Computed values

Compound, Symmetry, System, Functional, Result
Ni₇Sn, Fm3̄m, "neutral nickel antisite on the tin site, calculated in a cell of 32 atoms", OFR2, density of states within about 0.4 eV of the Fermi level 1.292 states/eV per atom; spin polarisation near the Fermi level -56.04 %; net spin moment of the cell 14.5 μB; largest spin moment on one atom 0.693 μB
Ti₄WGe₃, I4/mcm, -, HSE12s, density of states within about 0.4 eV of the Fermi level 0.447 states/eV per atom
ScAuZn, P-62m, -, vdW-DF3-opt2, density of states within about 0.4 eV of the Fermi level 0.665 states/eV per atom
MnCo4Ga3, R-3m, -, r²SCAN, density of states within about 0.4 eV of the Fermi level 0.628 states/eV per atom; spin polarisation near the Fermi level 2.51 %; largest spin moment on one atom 3.364 μB
bcc Ta, -, -, r2SCAN+SOC, density of states within about 0.4 eV of the Fermi level 1.297 states/eV per atom
Ta₅Ru, P4/mmm, -, MS1, density of states within about 0.4 eV of the Fermi level 0.747 states/eV per atom
PdCu4Sb, F-43m, "neutral Sb vacancy, 24-atom cell", HSE06, density of states within about 0.4 eV of the Fermi level 0.291 states/eV per atom
HfZr₂MoC₄, P1̄, "germanium-for-carbon substitution (next to 2 Hf, 1 Mo and 3 Zr), 1 in every 16 substituted", r²SCAN, density of states within about 0.4 eV of the Fermi level 0.327 states/eV per atom
La14InSn, P4/mmm, "neutral La vacancy (site 1 of 5), 32-atom cell", r2SCAN+SOC, density of states within about 0.4 eV of the Fermi level 1.363 states/eV per atom
NbIr₃, Pm3̄m, "cobalt-for-iridium substitution, doped with 16.7% cobalt", r2SCAN+SOC, density of states within about 0.4 eV of the Fermi level 0.481 states/eV per atom
MgAg₈Sn₂, C2/m, -, BEEF-vdW, density of states within about 0.4 eV of the Fermi level 0.279 states/eV per atom
BaCo₂O₃, P2/m, -, LDA, density of states within about 0.4 eV of the Fermi level 0.895 states/eV per atom; spin polarisation near the Fermi level -64.59 %; largest spin moment on one atom 1.424 μB